Relaxed structures from a DFT study of these cases:
- interstitial N in Al3Li (Pm-3m)
- interstitial N next to a vacancy of Li in Al3Li (Pm-3m)
- the rearranged defect that began as N on Al's site in Al3Li (Pm-3m)

They can include metastable forms and reference structures, such as a clean host or a free molecule. Learned potentials proposed many of the starting structures, and made any amorphous part.

A periodic cell (Al162Li54N), relaxed in r2SCAN:
217
Lattice="12.0029 0 12.0029 0 12.0029 12.0029 -12.0029 0 12.0029" pbc="T T T"
Al -1.971 0 2
N 0 0 2
Al 1.971 0 2
Al 0 1.971 2
Li -3.982 0 3.997
Li 0 0 4.035
Li 3.982 0 3.997
Li 0 3.982 3.997
Al -6 0 5.998
Al -2.001 0 6.003
Al 2.001 0 6.003
Al 6 0 5.998
Al -4.005 2.002 6.006
Al 0 2.001 6.003
Al 4.005 2.002 6.006
Al -2.002 4.005 6.006
Al 2.002 4.005 6.006
Al 0 6 5.998
Li -4.002 0 8.007
Li 0 0 8.002
Li 4.002 0 8.007
Al -6.001 1.999 8.002
Al -2.001 2.001 8.009
Al 2.001 2.001 8.009
Al 6.001 1.999 8.002
Li -4 4 8.002
Li 0 4.002 8.007
Li 4 4 8.002
Al -1.999 6.001 8.002
Al 1.999 6.001 8.002
Al -10.002 0 10.001
Al -6.003 0 10.006
Al -1.999 0 10.006
Al 1.999 0 10.006
Al 6.003 0 10.006
Al 10.002 0 10.001
Al -7.998 2.002 9.998
Al -4 2.001 10.007
Al 0 1.999 10.006
Al 4 2.001 10.007
Al 7.998 2.002 9.998
Al -6.001 4.001 10.002
Al -2.001 4 10.007
Al 2.001 4 10.007
Al 6.001 4.001 10.002
Al -4.001 6.001 10.002
Al 0 6.003 10.006
Al 4.001 6.001 10.002
Al -2.002 7.998 9.998
Al 2.002 7.998 9.998
Al 0 10.002 10.001
Li -8.021 0 12.007
Li -4.003 0 12.006
Li 0 0 12.005
Li 4.003 0 12.006
Li 8.021 0 12.007
Al -6.001 2.002 12.003
Al -1.999 1.999 12.005
Al 1.999 1.999 12.005
Al 6.001 2.002 12.003
Li -7.994 4.009 12.009
Li -3.998 3.998 12.003
Li 0 4.003 12.006
Li 3.998 3.998 12.003
Li 7.994 4.009 12.009
Al -2.002 6.001 12.003
Al 2.002 6.001 12.003
Li -4.009 7.994 12.009
Li 0 8.021 12.007
Li 4.009 7.994 12.009
Al -6.018 0 14.003
Al -2 0 14.003
Al 2 0 14.003
Al 6.018 0 14.003
Al -8.013 2.004 14.003
Al -4.001 1.995 14.003
Al 0 2 14.003
Al 4.001 1.995 14.003
Al 8.013 2.004 14.003
Al -9.999 3.99 14.003
Al -5.993 4.005 14.003
Al -1.995 4.001 14.003
Al 1.995 4.001 14.003
Al 5.993 4.005 14.003
Al 9.999 3.99 14.003
Al -4.005 5.993 14.003
Al 0 6.018 14.003
Al 4.005 5.993 14.003
Al -2.004 8.013 14.003
Al 2.004 8.013 14.003
Al -3.99 9.999 14.003
Al 0 10.032 14.003
Al 3.99 9.999 14.003
Li -4.003 0 16.001
Li 0 0 16.001
Li 4.003 0 16.001
Al -9.967 2.036 16.028
Al -6.001 2.002 16.004
Al -1.999 1.999 16.002
Al 1.999 1.999 16.002
Al 6.001 2.002 16.004
Al 9.967 2.036 16.028
Li -7.994 4.009 15.998
Li -3.998 3.998 16.003
Li 0 4.003 16.001
Li 3.998 3.998 16.003
Li 7.994 4.009 15.998
Al -10.001 6.002 16.004
Al -6.001 6.001 16.009
Al -2.002 6.001 16.004
Al 2.002 6.001 16.004
Al 6.001 6.001 16.009
Al 10.001 6.002 16.004
Li -4.009 7.994 15.998
Li 0 8.021 16
Li 4.009 7.994 15.998
Al -6.002 10.001 16.004
Al -2.036 9.967 16.028
Al 2.036 9.967 16.028
Al 6.002 10.001 16.004
Al -1.999 0 18.001
Al 1.999 0 18.001
Al -4 2.001 18
Al 0 1.999 18.001
Al 4 2.001 18
Al -6.001 4.001 18.005
Al -2.001 4 18
Al 2.001 4 18
Al 6.001 4.001 18.005
Al -8.002 6.002 18.005
Al -4.001 6.001 18.005
Al 0 6.003 18.001
Al 4.001 6.001 18.005
Al 8.002 6.002 18.005
Al -6.002 8.002 18.005
Al -2.002 7.998 18.009
Al 2.002 7.998 18.009
Al 6.002 8.002 18.005
Al -4.005 10.001 18.009
Al 0 10.002 18.006
Al 4.005 10.001 18.009
Li -4.002 0 20
Li 0 0 20.005
Li 4.002 0 20
Al -2.001 2.001 19.998
Al 2.001 2.001 19.998
Li -4 4 20.005
Li 0 4.002 20
Li 4 4 20.005
Al -6.001 6.001 20.005
Al -1.999 6.001 20.005
Al 1.999 6.001 20.005
Al 6.001 6.001 20.005
Li -8.003 8.003 20.005
Li -4 8.003 20.005
Li 0 8.001 20.01
Li 4 8.003 20.005
Li 8.003 8.003 20.005
Al -6.001 10.004 20.005
Al -2.001 10.002 20.012
Al 2.001 10.002 20.012
Al 6.001 10.004 20.005
Al 0 2.001 22.004
Al -2.002 4.005 22.001
Al 2.002 4.005 22.001
Al -4.001 6.002 22.005
Al 0 6 22.009
Al 4.001 6.002 22.005
Al -6.001 8.002 22.005
Al -2.001 8.003 22.01
Al 2.001 8.003 22.01
Al 6.001 8.002 22.005
Al -7.998 10.001 22.001
Al -4 10.002 22.01
Al 0 10.004 22.009
Al 4 10.002 22.01
Al 7.998 10.001 22.001
Li 0 0 23.972
Al -2.036 2.036 23.982
Al 2.036 2.036 23.982
Li 0 3.982 24.01
Al -6.001 6.001 24.001
Al -2.002 6.002 24.006
Al 2.002 6.002 24.006
Al 6.001 6.001 24.001
Li -3.998 8.005 24.006
Li 0 8 24.009
Li 3.998 8.005 24.006
Al -9.967 9.967 23.982
Al -6.001 10.001 24.006
Al -1.999 10.004 24.008
Al 1.999 10.004 24.008
Al 6.001 10.001 24.006
Al 9.967 9.967 23.982
Al -4.005 6.01 26.006
Al 0 5.985 26.006
Al 4.005 6.01 26.006
Al -5.993 7.997 26.006
Al -1.995 8.001 26.006
Al 1.995 8.001 26.006
Al 5.993 7.997 26.006
Al -4.001 10.008 26.006
Al 0 10.003 26.006
Al 4.001 10.008 26.006
Li -3.998 8.005 28.006
Li 0 8 28.004
Li 3.998 8.005 28.006
Al -1.999 10.004 28.005
Al 1.999 10.004 28.005
Al -2.001 8.003 30.003
Al 2.001 8.003 30.003
Al -4 10.002 30.003
Al 0 10.004 30.004
Al 4 10.002 30.003
Li 0 8.001 32.003
Al -2.001 10.002 32.001
Al 2.001 10.002 32.001

A periodic cell (Al162Li53N), relaxed in r2SCAN:
216
Lattice="12.0029 0 12.0029 0 12.0029 12.0029 -12.0029 0 12.0029" pbc="T T T"
Al 0 1.957 1.971
Li 0 0.001 3.983
Al -2 2.004 4.003
Al 2 2.004 4.003
Al -2.002 0.001 6.002
Al 2.002 0.001 6.002
Al 0 1.998 6
Al -1.999 4.001 6
Al 1.999 4.001 6
Li -3.998 0.001 8.005
Li 3.998 0.001 8.005
Al -2 1.997 8.003
Al 2 1.997 8.003
Li -3.999 4.002 8.004
Li 0 3.998 8
Li 3.999 4.002 8.004
Li 0 8.018 8.034
Al -6.001 0.001 10.001
Al 6.001 0.001 10.001
Al -8 2.004 10.003
Al -4 1.997 10.003
Al 0 1.998 10.004
Al 4 1.997 10.003
Al 8 2.004 10.003
Al -6.003 4.001 10.004
Al -2.001 3.996 10.002
Al 2.001 3.996 10.002
Al 6.003 4.001 10.004
Al 0 6.002 9.999
Al 0 10.058 10.065
Li -8.02 0.001 12.003
Li 8.02 0.001 12.003
Al -10.032 1.957 12.003
Al -6.003 1.998 12.003
Al -1.999 1.998 12.003
Al 1.999 1.998 12.003
Al 6.003 1.998 12.003
Al 10.032 1.957 12.003
Li -4.003 3.998 12.003
Li 0 4.005 12.003
Li 4.003 3.998 12.003
Al -2.004 6.002 12.003
Al 2.004 6.002 12.003
Li 0 7.945 12.003
Li -3.969 8.018 12.003
Li 3.969 8.018 12.003
N 0 9.945 12.003
Al -1.938 10.058 12.003
Al 1.938 10.058 12.003
Al 0 10.058 13.941
Al -9.978 0.028 14.028
Al -6.001 0.001 14.005
Al 6.001 0.001 14.005
Al 9.978 0.028 14.028
Al -8 2.004 14.003
Al -4 1.997 14.003
Al 0 1.998 14.002
Al 4 1.997 14.003
Al 8 2.004 14.003
Al -6.003 4.001 14.002
Al -2.001 3.996 14.004
Al 2.001 3.996 14.004
Al 6.003 4.001 14.002
Al -4.005 6 14.005
Al 0 6.002 14.007
Al 4.005 6 14.005
Al -6 8.003 14.004
Al -2.035 7.982 14.038
Al 2.035 7.982 14.038
Al 6 8.003 14.004
Al -3.984 10.007 14.004
Al 3.984 10.007 14.004
Li -3.998 0.001 16.001
Li 3.998 0.001 16.001
Al -6.002 2.003 16.003
Al -2 1.997 16.003
Al 2 1.997 16.003
Al 6.002 2.003 16.003
Li -8.004 4.002 16.002
Li -3.999 4.002 16.002
Li 0 3.998 16.006
Li 3.999 4.002 16.002
Li 8.004 4.002 16.002
Al -6.002 6.002 16.003
Al -2.002 6 16.008
Al 2.002 6 16.008
Al 6.002 6.002 16.003
Li -4.009 8.01 16.012
Li 0 8.018 15.972
Li 4.009 8.01 16.012
Al -2.001 10.007 15.987
Al 2.001 10.007 15.987
Li -4.005 11.999 16.008
Li 4.005 11.999 16.008
Al -6.001 0.007 18.004
Al -2.002 0.001 18.004
Al 2.002 0.001 18.004
Al 6.001 0.007 18.004
Al -8.002 2.003 18.004
Al -4 2.003 18.004
Al 0 1.998 18.006
Al 4 2.003 18.004
Al 8.002 2.003 18.004
Al -6.001 4.002 18.004
Al -1.999 4.001 18.006
Al 1.999 4.001 18.006
Al 6.001 4.002 18.004
Al -8.003 6.002 18.003
Al -4 6.002 18.005
Al 0 6.006 18.003
Al 4 6.002 18.005
Al 8.003 6.002 18.003
Al -10.002 8.003 18.006
Al -6.001 7.998 18.004
Al -2.001 8.003 18.003
Al 2.001 8.003 18.003
Al 6.001 7.998 18.004
Al 10.002 8.003 18.006
Al -4.005 10.003 18.012
Al 0 10.004 17.986
Al 4.005 10.003 18.012
Li 0 0.001 20.022
Al -6.001 2.003 20.005
Al -2 2.004 20.003
Al 2 2.004 20.003
Al 6.001 2.003 20.005
Li -3.999 4.002 20.007
Li 0 3.995 20.013
Li 3.999 4.002 20.007
Al -10.001 6 20.001
Al -6 6.002 20.006
Al -2 6.003 20.008
Al 2 6.003 20.008
Al 6 6.002 20.006
Al 10.001 6 20.001
Li -7.994 8.01 19.997
Li -3.997 8.002 20.009
Li 0 8.004 20.003
Li 3.997 8.002 20.009
Li 7.994 8.01 19.997
Al -10.002 10.007 20.022
Al -5.994 10.003 20.001
Al -1.994 10.003 20.004
Al 1.994 10.003 20.004
Al 5.994 10.003 20.001
Al 10.002 10.007 20.022
Li -7.998 11.999 20.001
Li 0 12 20.002
Li 7.998 11.999 20.001
Al -2.025 0.028 21.981
Al 2.025 0.028 21.981
Al 0 1.957 22.035
Al -1.996 3.997 22.01
Al 1.996 3.997 22.01
Al -7.998 6 22.004
Al -3.998 6.003 22.006
Al 0 6 22.008
Al 3.998 6.003 22.006
Al 7.998 6 22.004
Al -9.968 7.982 21.97
Al -6.003 8.003 22.005
Al -1.998 8.002 22.008
Al 1.998 8.002 22.008
Al 6.003 8.003 22.005
Al 9.968 7.982 21.97
Al -8.019 10.007 22.005
Al -4.002 10.003 22.011
Al 0 10.002 22.007
Al 4.002 10.003 22.011
Al 8.019 10.007 22.005
Al -1.999 12.001 22.007
Al 1.999 12.001 22.007
Li -3.993 3.995 24.006
Li 0 3.984 24.006
Li 3.993 3.995 24.006
Al -6.003 6.006 24.006
Al -1.998 6 24.006
Al 1.998 6 24.006
Al 6.003 6.006 24.006
Li -4.003 8.004 24.006
Li 0 8.001 24.006
Li 4.003 8.004 24.006
Al -6.02 10.004 24.006
Al -1.999 10.002 24.006
Al 1.999 10.002 24.006
Al 6.02 10.004 24.006
Li -4.004 12 24.006
Li 0 12.001 24.006
Li 4.004 12 24.006
Al -1.996 3.997 26.002
Al 1.996 3.997 26.002
Al -3.998 6.003 26.006
Al 0 6 26.004
Al 3.998 6.003 26.006
Al -1.998 8.002 26.004
Al 1.998 8.002 26.004
Al -4.002 10.003 26
Al 0 10.002 26.005
Al 4.002 10.003 26
Al -1.999 12.001 26.005
Al 1.999 12.001 26.005
Li 0 3.995 27.998
Al -2 6.003 28.004
Al 2 6.003 28.004
Li -3.997 8.002 28.003
Li 0 8.004 28.009
Li 3.997 8.002 28.003
Al -5.994 10.003 28.011
Al -1.994 10.003 28.008
Al 1.994 10.003 28.008
Al 5.994 10.003 28.011
Li 0 12 28.01
Al 0 6.006 30.009
Al -4.005 10.003 29.999
Al 0 10.004 30.025
Al 4.005 10.003 29.999

A periodic cell (Al161Li54N), relaxed in r2SCAN:
216
Lattice="12.0029 0 12.0029 0 12.0029 12.0029 -12.0029 0 12.0029" pbc="T T T"
Al -1.998 0.005 2.001
Li 0.01 0.004 3.976
Li 0.002 4.016 4.023
Al -1.996 0.001 6
Al 5.996 0 6
Al -4.001 2 6
Al -0.001 2.001 6.01
Al 4.002 2 6.012
Al -2.002 4.002 6.004
Al 2 4.003 6.017
Al -0.003 6.001 6.002
Li -8.017 0.003 8.028
Li -3.996 0.003 8.001
Li 0.003 -0.001 8.004
Li 3.997 0 8.005
Li 7.996 0.004 8.001
Al -1.994 2.001 8.004
Al 2 1.996 8.008
Al 5.996 2.001 8.005
Li -3.999 4.001 8.001
Li 0 4 8.008
Li 4.001 4 8.009
Al -2.003 6.001 8.002
Al 2 5.992 7.998
Al -6.005 0.002 10.001
Al -1.998 0 10.005
Al 2 0 10.007
Al 6.001 0.002 10.006
Al -3.997 2.003 10.002
Al 0.001 2 10.007
Al 4 2.001 10.008
Al -1.998 4 10.004
Al 2 4.005 10.011
Al 6.001 4 10.004
Al -4.004 6.001 10.003
Al -0.002 6.003 10.002
Al -10.01 0.04 10.086
Li -7.999 0.026 12.003
Li -4.01 0.004 12.003
Li 0 0 12.003
Li 4.001 0.001 12.003
Li 8.022 0.017 12.003
Li 11.986 0.015 12.003
Al -6.024 2.01 12.003
Al -2 2 12.003
Al 2 2.001 12.003
Al 6.003 2.001 12.003
Li -8.018 3.986 12.003
Li -4.003 4 12.003
Li 0.001 4.004 12.003
Li 4 4.004 12.003
Al -2.002 6.001 12.003
Al 2 6.016 12.003
Al 6.004 6 12.003
Li -0.006 8.017 12.003
Al -1.997 10.005 12.003
Al 1.999 9.983 12.003
Al -10.01 0.04 13.919
Al -6.005 0.002 14.005
Al -1.998 0 14.001
Al 2 0 13.999
Al 6.001 0.002 14
Al -3.997 2.003 14.004
Al 0.001 2 13.999
Al 4 2.001 13.998
Al 8.005 2.006 13.999
Al -5.994 4.014 14.011
Al -1.998 4 14.002
Al 2 4.005 13.994
Al 6.001 4 14.002
Al -4.004 6.001 14.003
Al -0.002 6.003 14.004
Al 4.002 6.003 14.004
Al -2.01 7.997 14.007
Al 2 8.016 14.005
Al 6.012 7.996 14.006
Al -0.038 9.958 14.048
Al 4.036 9.959 14.046
Al -7.97 2.055 14.071
Al 11.957 2.069 14.062
Li -8.017 0.003 15.978
Li -3.996 0.003 16.005
Li 0.003 -0.001 16.002
Li 3.997 0 16.001
Li 7.996 0.004 16.005
Al -10.005 2 15.991
Al -6.001 2.005 16.008
Al -1.994 2.001 16.002
Al 2 1.996 15.997
Al 5.996 2.001 16.001
Al 10.003 2.006 16.007
Li -8.011 4.015 16.027
Li -3.999 4.001 16.005
Li 0 4 15.998
Li 4.001 4 15.996
Li 8.005 4 15.998
Al -6.002 6.006 16.007
Al -2.003 6.001 16.004
Al 2 5.992 16.008
Al 6.005 6.002 16.002
Al 10.002 6.003 16.004
Li -4.003 8.004 16.002
Li 0.005 7.993 16.016
Li 3.995 7.993 16.015
Al -2.009 10.003 16.01
Al 1.999 10.012 15.976
Al 6.008 10.003 16.009
Al -1.996 0.001 18.006
Al 5.996 0 18.006
Al -4.001 2 18.006
Al -0.001 2.001 17.996
Al 4.002 2 17.994
Al -5.999 4.003 18.009
Al -2.002 4.002 18.002
Al 2 4.003 17.988
Al 6.004 4.003 18
Al -8.001 6.002 18.006
Al -4.001 6.005 18.006
Al -0.003 6.001 18.004
Al 4.002 6.002 18.003
Al 8.002 6.005 18.003
Al -6.002 8.003 18.004
Al -2.002 8.003 18.007
Al 2 8.001 18.011
Al 6.001 8.003 18.004
Al 10.001 8.003 18.002
Al -8.003 10.002 18.007
Al -4.001 10.007 18.005
Al 0 10.001 18.003
Al 4 10.002 18.002
Al 2 12 17.995
Li 0.01 0.004 20.03
Al -2 2.006 20.002
Al 1.998 2 20.018
Al 6.002 2.005 20.001
Li -3.998 4 20.011
Li 0.002 4.016 19.983
Li 3.992 4.015 19.981
Al -5.998 6.002 20.007
Al -2 6.003 20.005
Al 1.998 6 20.006
Al 6.001 6.006 20.002
Li -11.998 7.993 19.992
Li -8.008 7.993 19.994
Li -4 8.005 20.007
Li 0.003 7.997 20.014
Li 3.997 8.005 20.007
Li 8 8.004 20.007
Al -10.004 10.012 20.032
Al -5.995 10.003 19.999
Al -1.995 10.001 20.007
Al 2 10.008 20.006
Al 5.995 10.003 20.006
Al 9.994 10.003 19.999
Al -0.046 2.069 21.947
Al 4.033 2.055 21.938
Al -1.998 0.005 22.005
Al -3.998 2.006 22.009
Al -1.988 4.016 22.017
Al 1.978 3.993 21.995
Al 6.009 4.014 21.998
Al -8.001 6.003 22.005
Al -3.996 5.999 22.009
Al 0 5.976 22.024
Al 3.995 6.002 22.003
Al -10.003 8.016 22.003
Al -5.991 7.996 22.003
Al -1.992 7.999 22.008
Al 1.996 7.997 22.011
Al 5.993 8.004 22.005
Al 9.993 7.997 22.002
Al -7.967 9.959 21.963
Al -3.993 10.002 22.005
Al 0.002 10.003 22.008
Al 3.998 10.004 22.008
Al 7.995 10.006 22.005
Al 11.965 9.958 21.961
Li 1.944 1.952 24.006
Al -1.928 2.05 24.006
Li -3.99 3.999 24.006
Al 1.966 5.936 24.006
Al -1.968 5.971 24.006
Al 5.993 5.999 24.006
Li -7.997 8.016 24.006
Li -3.988 7.994 24.006
Li 0.006 7.988 24.006
Li 3.985 7.99 24.006
Li 7.995 8.003 24.006
Al -6.006 10.004 24.006
Al -1.998 10.002 24.006
Al 1.999 10.003 24.006
Al 6 10.005 24.006
N -10.01 11.9 24.006
Al -1.988 4.016 25.994
Al 1.978 3.993 26.016
Al -3.996 5.999 26.003
Al 0 5.976 25.988
Al 3.995 6.002 26.008
Al -1.992 7.999 26.003
Al 1.996 7.997 26
Al 5.993 8.004 26.007
Al -3.993 10.002 26.006
Al 0.002 10.003 26.003
Al 3.998 10.004 26.003
Al 7.995 10.006 26.007
Al 1.998 6 28.006
Li -4 8.005 28.005
Li 0.003 7.997 27.998
Li 3.997 8.005 28.004
Al -1.995 10.001 28.005
Al 2 10.008 28.006
Al 5.995 10.003 28.006
Al 2 8.001 30.001
Al -4.001 10.007 30.007
Al 0 10.001 30.008
Al 2 12 30.017

A periodic cell (Al161Li54N), relaxed in r2SCAN:
216
Lattice="12.0029 0 12.0029 0 12.0029 12.0029 -12.0029 0 12.0029" pbc="T T T"
Li 0.017 0.001 3.962
Li -0.001 4.019 4.028
Al -6.008 0 6.005
Al -1.994 0 5.998
Al 5.995 0 5.998
Al -4.001 2 6.001
Al -0.002 2 6.005
Al 4.003 2 6.005
Al -2.003 4.002 6.004
Al 2 4.003 6.013
Al -0.001 6.002 6.004
Li -8.019 0.001 8.041
Li -3.994 0.003 8.001
Li 0.005 0 7.999
Li 3.996 0 7.999
Li 7.995 0.003 8.001
Al -1.993 1.999 8.002
Al 2 1.996 8.003
Al 5.994 1.999 8.002
Li -3.997 4 8.001
Li 0 3.999 8.006
Li 4.001 3.999 8.006
Al -2.003 6 8.002
Al 2 5.99 7.997
Al -1.997 0.001 10.004
Al 2 0.002 10.004
Al 5.998 0.001 10.004
Al -3.997 2.001 10.003
Al 0.001 2 10.005
Al 4 2 10.005
Al 7.998 2.001 10.003
Al -1.999 3.998 10.003
Al 2 4.004 10.009
Al 6 3.998 10.003
Al -4.004 5.999 10.003
Al -0.002 6 10.001
Al 4.003 6 10.001
Al -10.002 0.114 10.146
Li -4.009 0.003 12.003
Li 0.001 0.001 12.003
Li 4 0.001 12.003
Li 8.01 0.003 12.003
Li -8.016 0.052 12.003
Al -6.022 2.011 12.003
Al -1.999 1.999 12.003
Al 2 2.001 12.003
Al 6 1.999 12.003
Li -8.048 3.953 12.003
Li -4.003 3.998 12.003
Li 0.001 4.002 12.003
Li 4 4.002 12.003
Li 8.004 3.998 12.003
Al -2.004 5.996 12.003
Al 2 6.008 12.003
Al 6.005 5.996 12.003
Li -0.015 8.001 12.003
Al 2 9.912 12.003
Al -1.989 10.004 12.003
Al -10.002 0.114 13.86
Al -1.997 0.001 14.002
Al 2 0.002 14.002
Al 5.998 0.001 14.002
Al -3.997 2.001 14.003
Al 0.001 2 14.001
Al 4 2 14.001
Al 7.998 2.001 14.003
Al -10.002 3.994 14.038
Al -5.994 4.015 14.009
Al -1.999 3.998 14.003
Al 2 4.004 13.997
Al 6 3.998 14.003
Al 9.995 4.015 14.009
Al -8.003 6.004 14.008
Al -4.004 5.999 14.003
Al -0.002 6 14.005
Al 4.003 6 14.005
Al 8.005 5.999 14.003
Al -2.013 7.993 14.01
Al 2 8.01 14.006
Al 6.014 7.993 14.01
Al -0.046 9.949 14.047
Al 4.047 9.949 14.047
Al -1.998 12 14.003
Al -7.954 2.051 14.073
Al 11.955 2.051 14.073
Al 2 10.032 15.947
Li -8.019 0.001 15.965
Li -3.994 0.003 16.005
Li 0.005 0 16.006
Li 3.996 0 16.006
Li 7.995 0.003 16.005
Al -10.002 2.003 15.985
Al -6 2.004 16.006
Al -1.993 1.999 16.004
Al 2 1.996 16.003
Al 5.994 1.999 16.004
Al 10.001 2.004 16.006
Li -8.001 4.019 16.031
Li -3.997 4 16.005
Li 0 3.999 16
Li 4.001 3.999 16
Li 7.998 4 16.005
Al -10.002 6.004 16.004
Al -6 6.006 16.008
Al -2.003 6 16.004
Al 2 5.99 16.009
Al 6.004 6 16.004
Al 10.001 6.006 16.008
Li -4.005 8.004 16.003
Li 0.007 7.992 16.017
Li 3.994 7.992 16.017
Al -2.009 10 16.01
Al 6.01 10 16.01
Al -1.994 0 18.008
Al -4.001 2 18.004
Al -0.002 2 18.001
Al 4.003 2 18.001
Al -5.999 4.002 18.007
Al -2.003 4.002 18.001
Al 2 4.003 17.993
Al 6.004 4.002 18.001
Al -8.001 6.002 18.007
Al -4.001 6.005 18.004
Al -0.001 6.002 18.002
Al 4.002 6.002 18.002
Al 8.002 6.005 18.004
Al -6.002 8.003 18.005
Al -2 8.003 18.004
Al 2 8.007 18.004
Al 6.001 8.003 18.004
Al 10.003 8.003 18.005
Al -8.004 10.004 18.014
Al -4.001 10.007 18.004
Al 0.002 10.004 17.995
Al 3.999 10.004 17.995
Al 2 12.001 17.986
Li 0.017 0.001 20.044
Al -2.002 2.004 20.003
Al 2 2.003 20.024
Al 6.003 2.004 20.003
Li -4.005 4 20.004
Li -0.001 4.019 19.978
Li 4.002 4.019 19.978
Al -5.999 6 20.004
Al -2.002 6.006 20.001
Al 2 6.004 20.004
Al 6.003 6.006 20.001
Li -11.995 7.992 19.992
Li -8.009 7.992 19.992
Li -3.997 8.004 20.006
Li 0.004 8.008 20.004
Li 3.997 8.008 20.004
Li 7.998 8.004 20.006
Al -5.993 10 19.998
Al -1.994 10.003 20.003
Al 2 10.013 19.999
Al 5.994 10.003 20.003
Al 9.994 10 19.998
Al -10.002 10.032 20.062
Al -0.048 2.051 21.935
Al 4.049 2.051 21.935
Al -2.008 4.015 22
Al 2 3.994 21.971
Al 6.009 4.015 22
Al -3.998 5.999 22.006
Al 0.001 6.004 22.001
Al 4 6.004 22.001
Al -10.002 8.01 22.003
Al -5.989 7.993 21.999
Al -1.992 8.004 22.005
Al 2 8.005 22.007
Al 5.993 8.004 22.005
Al 9.99 7.993 21.999
Al -7.956 9.949 21.962
Al 11.957 9.949 21.962
Al -3.993 10.003 22.005
Al 0.003 10.007 22.006
Al 3.998 10.007 22.006
Al 7.994 10.003 22.005
Al -6.004 12 22.006
Al 10.005 12 22.006
Li 0.014 0.052 24.006
Al -1.98 2.011 24.006
Li 0.046 3.953 24.006
Al -1.987 5.994 24.006
Al 2 5.97 24.006
Al 5.988 5.994 24.006
Li -7.987 8.001 24.006
Li -3.994 8.001 24.006
Li 0.008 8 24.006
Li 3.993 8 24.006
Li 7.995 8.001 24.006
Al -6.013 10.004 24.006
Al -1.997 10.004 24.006
Al 2 10.009 24.006
Al 5.998 10.004 24.006
N -10.002 11.797 24.006
Al 0.001 6.004 26.01
Al -1.992 8.004 26.007
Al 2 8.005 26.005
Al 5.993 8.004 26.007
Al -3.993 10.003 26.007
Al 0.003 10.007 26.006
Al 3.998 10.007 26.006
Al 7.994 10.003 26.007
Al -6.004 12 26.006
Li -3.997 8.004 28.006
Li 0.004 8.008 28.008
Li 3.997 8.008 28.008
Al -1.994 10.003 28.008
Al 2 10.013 28.012
Al 5.994 10.003 28.008
Al 2 8.007 30.007
Al -4.001 10.007 30.007
Al 0.002 10.004 30.017
Al 2 12.001 30.026
